c-Si (Fd-3m) at a substitutional Cd doping level of 3.9×10²⁰ cm⁻³ (atomic fraction 0.781%), neutral dopant in a -43m configuration, repeated periodically, cell clamped at the dopant-free r2SCAN lattice / r²SCAN (remark: not checked against measurements) / mean Cd nearest-neighbour bond length 2.515 Å / displacement Δr of Cd relative to the host lattice site 0.00 Å / mag. moment/dopant 1.08 Bohr magnetons / average nearest-neighbor distance of the replaced atom in the undoped crystal 2.357 Å